DFT results

Rb2LiBi in Cmcm, +1% biaxial strain in the (001) plane by r²SCAN -> energy relative to the unstrained cell 0.604 meV/atom, mean in-plane stress, positive in tension 0.230 GPa
rock-salt barium telluride in Fm-3m, -1.5% biaxial strain in the (001) plane by WC -> energy relative to the unstrained cell 5.540 meV/atom, mean in-plane stress, positive in tension -1.448 GPa
Li2SnGeSe3S in Cm, +1.6% biaxial strain in the (100) plane, other dimensions held by SevenNet-0 (machine-learned potential) -> energy relative to the unstrained cell 2.512 meV/atom, mean in-plane stress, positive in tension 0.982 GPa
Al5As2P3 in R3m, -0.75% biaxial strain in the (0001) plane by PET-MAD-S 1.6+D3(BJ) (machine-learned potential) -> energy relative to the unstrained cell 1.302 meV/atom, mean in-plane stress, positive in tension -1.339 GPa
perovskite lanthanum indate, -2.25% uniaxial strain along [100] by r²SCAN -> energy relative to the unstrained cell 3.546 meV/atom, uniaxial stress, positive in tension -3.546 GPa
monoclinic YAgSn<sub>2</sub>S<sub>4</sub> in P2/m, +1% uniaxial strain along [001] by r²SCAN -> energy relative to the unstrained cell 0.541 meV/atom, uniaxial stress, positive in tension 0.759 GPa
B2 CoGa in Pm-3m, +1% uniaxial strain along [001] by LDA -> energy relative to the unstrained cell 0.252 meV/atom, uniaxial stress, positive in tension 0.738 GPa
orthorhombic LaCo<sub>3</sub>Pd<sub>2</sub> in Cmmm, -2% uniaxial strain along [010] by MACE-MPA-0 (machine-learned potential) -> energy relative to the unstrained cell 2.536 meV/atom, uniaxial stress, positive in tension -2.455 GPa
tetragonal B<sub>2</sub>NP in P-4m2, +2% biaxial strain in the (001) plane by WC -> energy relative to the unstrained cell 10.32 meV/atom, mean in-plane stress, positive in tension 9.284 GPa
ilmenite zinc metastannate, +3.6% uniaxial strain along [0001] by PBEsol -> energy relative to the unstrained cell 7.681 meV/atom, uniaxial stress, positive in tension 6.038 GPa
monoclinic tungstic oxide in P2<sub>1</sub>/c, +2.4% shear strain between [001] and [010] by HSE06 (remark: doubtful) -> energy relative to the unstrained cell 1.592 meV/atom, shear stress 1.446 GPa
Ruddlesden-Popper strontium orthotitanate in I4/mmm, +1.5% shear strain between [001] and [110] by PET-OMat-S (machine-learned potential) -> energy relative to the unstrained cell 0.710 meV/atom, shear stress 1.077 GPa
kesterite CZTSe, -1% biaxial strain in the (001) plane by PBEsol -> energy relative to the unstrained cell 1.029 meV/atom, mean in-plane stress, positive in tension -0.738 GPa
trigonal Mg<sub>5</sub>ZnO<sub>6</sub> in P-3m1, +1.5% biaxial strain in the (0001) plane by PBEsol -> energy relative to the unstrained cell 4.616 meV/atom, mean in-plane stress, positive in tension 5.421 GPa
Cd5Se3Te2 in Imm2, +1.6% biaxial strain in the (010) plane by r²SCAN -> energy relative to the unstrained cell 3.629 meV/atom, mean in-plane stress, positive in tension 1.157 GPa
tetragonal HfTiN<sub>2</sub>O in I4mm, -0.8% biaxial strain in the (110) plane by PBEsol -> energy relative to the unstrained cell 2.488 meV/atom, mean in-plane stress, positive in tension -3.062 GPa
Al2S3 in C2/m, -3% biaxial strain in the (001) plane by MACE-MPA-0+D3(BJ) (machine-learned potential) -> energy relative to the unstrained cell 16.45 meV/atom, mean in-plane stress, positive in tension -4.187 GPa
hexagonal magnesium nitride in P6<sub>3</sub>/mmc, -1.5% biaxial strain in the (0001) plane by PBEsol -> energy relative to the unstrained cell 5.136 meV/atom, mean in-plane stress, positive in tension -4.500 GPa
marcasite-type ruthenium dinitride, +4.5% uniaxial strain along [001], other dimensions held by PBEsol -> energy relative to the unstrained cell 24.77 meV/atom, uniaxial stress, positive in tension 18.99 GPa
ilmenite-type zinc metagermanate, +1.2% biaxial strain in the (0001) plane by r²SCAN -> energy relative to the unstrained cell 4.129 meV/atom, mean in-plane stress, positive in tension 5.515 GPa
cubic aluminum nitride in F-43m, -1.5% uniaxial strain along [111] by SOGGA -> energy relative to the unstrained cell 3.115 meV/atom, uniaxial stress, positive in tension -6.229 GPa
triclinic GePb<sub>2</sub>Si<sub>2</sub>C<sub>4</sub>Sn in P1, -0.5% uniaxial strain along [001] by OFR2 -> energy relative to the unstrained cell 0.311 meV/atom, uniaxial stress, positive in tension -1.020 GPa
α-platinum(IV) oxide in P6<sub>3</sub>mc, +1% biaxial strain in the (0001) plane by rev-vdW-DF2 -> energy relative to the unstrained cell 2.924 meV/atom, mean in-plane stress, positive in tension 4.055 GPa
rutile hafnium dioxide, +2% biaxial strain in the (001) plane by TM -> energy relative to the unstrained cell 10.95 meV/atom, mean in-plane stress, positive in tension 7.163 GPa
triclinic SnHfSiGeO<sub>7</sub> in P1, -1.2% uniaxial strain along [001] by PET-OMAD-S (machine-learned potential) -> energy relative to the unstrained cell 0.534 meV/atom, uniaxial stress, positive in tension -1.102 GPa
CdI2-type silicon disulfide, +1.5% uniaxial strain along [11-20] by rev-vdW-DF2 -> energy relative to the unstrained cell 2.292 meV/atom, uniaxial stress, positive in tension 2.627 GPa
orthorhombic gallium sesquisulfide in Imm2, +1% biaxial strain in the (001) plane by PBEsol -> energy relative to the unstrained cell 0.810 meV/atom, mean in-plane stress, positive in tension 0.749 GPa
tetragonal La<sub>2</sub>Mn<sub>2</sub>O<sub>3</sub>Te<sub>2</sub> in I4/mmm, -2.4% biaxial strain in the (100) plane by PBEsol -> energy relative to the unstrained cell 9.120 meV/atom, mean in-plane stress, positive in tension -3.350 GPa
orthorhombic ordered Si<sub>0.5</sub>Ge<sub>0.25</sub>Sn<sub>0.25</sub> in Fmm2, +1% uniaxial strain along [001] by PBEsol -> energy relative to the unstrained cell 0.627 meV/atom, uniaxial stress, positive in tension 0.858 GPa
marcasite-type ruthenium diarsenide, +3% uniaxial strain along [001], other dimensions held by PET-OMat-S+D3(BJ) (machine-learned potential) -> energy relative to the unstrained cell 10.69 meV/atom, uniaxial stress, positive in tension 6.563 GPa
monoclinic AlIn<sub>3</sub>NP<sub>3</sub> in Cm, +2.4% shear strain between [100] and [010] by r²SCAN -> energy relative to the unstrained cell 1.235 meV/atom, shear stress 0.774 GPa
trigonal ordered Mg<sub>0.5</sub>Zn<sub>0.5</sub>O in P3m1, +3% uniaxial strain along [0001] by MACE-MPA-0 (machine-learned potential) -> energy relative to the unstrained cell 4.374 meV/atom, uniaxial stress, positive in tension 3.962 GPa